| Formula | Space group | Theory | Result |
|---|---|---|---|
| W2V2S5Se3 | P3m1, no. 156 | PBEsol+DMFT | largest long-lived d-shell local moment in the paramagnetic state 0.577 Bohr magnetons; max. instantaneous d moment 1.857 Bohr magnetons |
| Na2AlGaP2H2 | Cm, no. 8 | PBEsol+D3 | computed VBM–CBM gap 1.87 eV |